Calculated properties

[HSE06] N_O in a-InGaZnO4, at an O site originally bonded to In at 2.05 Å, In at 2.06 Å, In at 2.12 Å (remark: a learned potential made the glass; not checked against measurements, and a related check on crystals missed; one site in one model): energy of reaction of ½N2 with the oxygen vacancy of charge 0 to give a filled site of charge -1 (Fermi level at the bottom of the conduction band, negative if energetically favourable) = 0.77 eV, energy of reaction of ½N2 with the oxygen vacancy of charge +2 to give a filled site of charge -1 (Fermi level at the bottom of the conduction band, negative if energetically favourable) = 0.90 eV